{"formula": "Cs2 Li2 O4 Ti1", "sg": "P-1, triclinic", "case": "As-on-O substitution (site 2 of 4), site fraction 1/16", "xc": "r2SCAN+rVV10", "net μ_spin per cell [μB]": 1, "maximum atom-resolved spin moment [μB]": 0.446}
{"formula": "In7 Te10", "sg": "R32, rhombohedral", "case": "Pb-on-In substitution (site 1 of 3), site fraction 1/14", "xc": "r2SCAN", "net μ_spin per cell [μB]": 1, "maximum atom-resolved spin moment [μB]": 0.103}
{"formula": "Ni7 Zn1", "sg": "Fm-3m, cubic", "case": "Pt-on-Ni substitution (next to 12 Ni), site fraction 1/28", "xc": "WC", "remark": "doubtful", "net μ_spin per cell [μB]": 12.85}
{"formula": "As1 In4 P1 Sb2", "sg": "I-42m, tetragonal", "case": "neutral Sb vacancy, 32-atom supercell", "xc": "PBEsol", "remark": "doubtful", "net μ_spin per cell [μB]": 0.211, "maximum atom-resolved spin moment [μB]": 0.010}